Computed values

1. ClF3 on unpassivated, bare Co(0001), coverage 1.19 per nm², reacted: split into Cl (on Co) and 3 × F (on Co), 3 Cl-F bonds opened: r2SCAN+rVV10 nonlocal dispersion contribution to the adsorption energy -0.40 eV
2. cubic tantalum (Im-3m), substitutional Si (Ta site) at the 1/2⟨111⟩ dislocation of edge character, 1/2⟨111⟩(110) slip system, dislocation line along ⟨112⟩, one defect every 8.0 Å along the dislocation: r2SCAN on PBEsol geometries (remark: this method missed its lab check) Eb to the dislocation, positive if attractive 1.03 eV
3. amorphous ZrO2/amorphous Al2O3 heterostructure, Al atom (bonded to 1 H at 1.71 Å and 5 O at 1.82 to 1.92 Å; bonded to the added H; 0.1 Å into the amorphous Al2O3 from the interface) at interstitial H (charge -1; 0.3 Å into the amorphous ZrO2 from the interface) in a stack: PBEsol ΔSCF on HSE06 geometries (remark: atoms' shifts narrowly missed their lab check; one small model of the interface; the frozen core made Al's shifts 12% off in test molecules) Al 2p core-level shift relative to the same atom in the defect-free structure -0.59 eV, Al 2p binding-energy shift excluding final-state screening, vs. the same atom with no defect -0.46 eV, contribution of final-state screening to the aluminum 2p XPS shift compared with the same atom without the defect -0.13 eV
4. thermal (plasma-free) ALD of Mo on Mo(110), MoF6 + NH3 chemistry, doses: 10 Pa for 2 s then 100 Pa for 10 s, with 5 s purges: a mean-field microkinetic model on optB88-vdW//rev-vdW-DF2 (worse than guessing on published processes) (remark: this model missed its lab check; no growth of Mo, with solid MoN favoured; that may be false, as this functional puts deposition too far uphill; not yet steady) net Mo growth per cycle at 100 °C 0.00 atoms/nm²